{"formula": "EuO₈P₂Si", "sg": "C2/m", "xc": "r2SCAN meta-GGA", "μ0M [T]": 0.58}
{"formula": "Rb4LiNp3S8", "sg": "R-3m", "xc": "r²SCAN+rVV10", "μ0M [T]": 0.27, "spin polarisation at the Fermi level [%]": 100}
{"formula": "FeRhPtGa", "sg": "I-4m2", "xc": "r2SCAN meta-GGA", "μ0M [T]": 0.85, "spin polarisation at the Fermi level [%]": -10}
{"formula": "Co7Pt", "sg": "Fm-3m", "xc": "r2SCAN meta-GGA", "μ0M [T]": 1.74, "spin polarisation at the Fermi level [%]": -68}
{"formula": "Al₆CrZr", "sg": "P4/mmm", "xc": "r2SCAN meta-GGA", "μ0M [T]": 0.22, "spin polarisation at the Fermi level [%]": -29}
{"formula": "Ca3Mg2Ni13", "sg": "R-3m", "xc": "r2SCAN meta-GGA", "μ0M [T]": 0.22, "spin polarisation at the Fermi level [%]": -40}
{"formula": "Al₂FePd₅", "sg": "Pbam", "xc": "r2SCAN meta-GGA", "μ0M [T]": 0.38, "spin polarisation at the Fermi level [%]": -47}
{"formula": "Mn6CoRh", "sg": "P4/mmm", "xc": "r2SCAN meta-GGA", "μ0M [T]": 0.87, "spin polarisation at the Fermi level [%]": -60}
{"formula": "CsKS₃U", "sg": "C2/c", "xc": "r²SCAN+rVV10", "μ0M [T]": 0.12}
{"formula": "B₆Ni₂₁Yb₂", "sg": "Fm3̄m", "xc": "r2SCAN meta-GGA", "μ0M [T]": 0.10, "spin polarisation at the Fermi level [%]": -53}
{"formula": "BaCoF₆Zn", "sg": "C2/c", "xc": "r²SCAN+U", "μ0M [T]": 0.25}
{"formula": "Fr₃I₈Mn₂", "sg": "R3̄m", "xc": "r²SCAN+U+rVV10", "μ0M [T]": 0.17, "spin polarisation at the Fermi level [%]": 100}
{"formula": "Cu₃NiRh", "sg": "Cc", "xc": "r2SCAN meta-GGA", "μ0M [T]": 0.15, "spin polarisation at the Fermi level [%]": -28}
{"formula": "CoNpO₅Sr", "sg": "C2/c", "xc": "r²SCAN+U", "μ0M [T]": 0.38}
{"formula": "LaRb₃Se₆U₂", "sg": "C2/m", "xc": "r²SCAN+rVV10", "μ0M [T]": 0.18}
{"formula": "Sc2VGaC", "sg": "P4/mmm", "xc": "r2SCAN meta-GGA", "μ0M [T]": 0.26, "spin polarisation at the Fermi level [%]": 17}